First-principles data

Q: What does r2SCAN + Landauer transport give for Mn at the Σ11 (332)[1-10] symmetric tilt grain boundary in bcc Mo (substituting for Mo, 1.07 solute atoms per nm²) (remark: this method missed its lab check on pure metals' clean boundaries; what a magnetic solute adds depends strongly on the functional; the functionals differ on the solute's moment; may not be converged)?
A: The AR_↑ is 1.72 fΩ m² and the spin-down resistance-area product is 1.75 fΩ m².

Q: What does PBEsol + Landauer transport give for Mn at the grain boundary of a Σ3 (112)[1-10] symmetric tilt bicrystal of fcc Cu (Cu-site substitution, solute areal density 1.6 nm⁻²) (remark: the same calculation in r2SCAN missed its lab check on pure metals' clean boundaries; the functionals differ widely on the added resistance; what a magnetic solute adds depends strongly on the functional; may not be converged)?
A: The AR_↑ is 0.217 fΩ m² and the spin-down resistance-area product is 0.496 fΩ m².

Q: What does LDA + Landauer transport give for Co at the Σ9 (114)[1-10] symmetric tilt grain boundary in fcc Ir (Ir-site substitution, solute areal density 3.19 nm⁻²) (remark: the same calculation in r2SCAN missed its lab check on pure metals' clean boundaries; a lower structure may exist; the functionals differ widely on the added resistance; what a magnetic solute adds depends strongly on the functional; may not be converged)?
A: The AR_↑ is 1.10 fΩ m² and the spin-down resistance-area product is 1.11 fΩ m².